| Formula | Space group | System | Theory | Remark | Result |
|---|---|---|---|---|---|
| InGaZnO4 | P2/m | Sn on Ga's site next to interstitial F, with its cations ordered, in its lowest form at each charge | DD-r²SCAN | the supercell may bias an open shell's anisotropy; not checked against measurements | ∂E^f/∂ε_biax, (001) plane, tensile ε > 0, q = +1, E_F = VBM -170 meV/%; linear coefficient of E_f(ε) for uniaxial stress in the [100] direction, ε > 0 in tension, charge state +1, ε_F at the VBM -58 meV/% |
| 2,2,6,6-tetramethyl-3,5-heptanedione (enol) adsorbed on dried amorphous SiO2, with strained, exposed Si and 1.4 free OH per nm² | - | 0.34 intact molecules per nm² | r²SCAN+rVV10 | one small patch, and a learned potential made the glass; the surface is metastable, as it has a lower form | slab deformation energy 1.45 eV; deformation energy of the adsorbate 0.96 eV; interaction energy (E_int) of the distorted fragments, adsorbate and surface -4.35 eV; nonlocal dispersion component of E_ads -0.71 eV |